{"compound": "hydroxylated m-HfO2(-111) slab with 2.3 singly coordinated and 2.3 bridge-bonded OH groups per nm² of surface", "system": "surface Hf atom (bonded to 6 O, and to Cl of the adsorbate; 1.9 Å below the adsorbate-free surface's top heavy atom; one of 3 alike) beside reacted GeCl4 (split into Cl3Ge (on Hf and O) and Cl (on Hf)), surface concentration Γ = 0.76 nm⁻²", "method": "r2SCAN+rVV10", "remark": "other products may be lower", "d_min(Hf–O) [Å]": 2.01, "Hf-O bond length (max) [Å]": 2.25, "distance from surface Hf to the bonded Cl atom of the adsorbate [Å]": 2.73}